DFT results

crystal	system	theory	remark	C_Q (e²qQ/h) of ⁶⁷Zn [MHz]
amorphous InGaZnO₄	Zn atom (bonded to 4 O; 3.39 Å from the defect) at an O vacancy (charge 0; the missing O was bonded to 2 Ga and 1 Zn; nearest metals Ga at 1.3 Å, Zn at 1.9 Å, Ga at 2.5 Å, Ga at 3.1 Å and Zn at 3.4 Å)	LAK on r²SCAN geometries	such values missed their lab check; a learned potential made the glass	-17.6